Within r2SCAN + dilute-defect thermodynamics, Al6 Re1 (#63) (Re-rich by 0.2 at.%) (remark: this method missed its lab check on diffusion in compounds; a lower path may exist) is found to have a c-axis effective activation energy for diffusion mediated by Re interstitials at 300 °C, E_f + Em of 2.73 eV.